{"compound": "COOH(ads) on Ir(111) (1.9 CH3C5H4/nm² preadsorbed)", "system": "in-plane cell area 1.61 nm²", "method": "rev-vdW-DF2", "minimum adsorbate–surface O–Ir distance [Å]": 2.22, "minimum adsorbate–surface C–Ir distance [Å]": 1.98, "longest O-C bond length in the adsorbate [Å]": 1.34, "length of the O–H bond in the adsorbed state [Å]": 0.98}
{"compound": "Al0.67Sc0.33N (wurtzite), La content 12.5% of cation sites", "system": "no applied stress, one SQS realization with cell contents Al26Sc16La6N48", "method": "HSE", "remark": "the same calculation in r2SCAN+rVV10 missed its lab check", "ε∞ (E ⊥ c)": 5.25, "ion-clamped dielectric constant parallel to c": 5.40}